Simulation summary

With HSE06 ΔSCF on r2SCAN+rVV10 geometries, we obtain for a surface Hf atom (bonded to 5 O and F, and to N of the adsorbate; 3.3 Å below the adsorbate-free surface's top heavy atom) beside intact adsorbed HfCp(NMe2)3 on a-HfO2 (6.7 F/nm²) (at a coverage of 0.84/nm²) (remark: its lab check passed, but had no case like this; one small patch, and a learned potential made the glass; the surface is metastable, as it has a lower form; its calibration, in a metal, may not carry over; less sure for a transition metal in a compound) a core-level Hf 4f7/2 binding energy (from the vacuum level of the adsorbate-free surface, calibrated to one measured line) of 22.27 eV.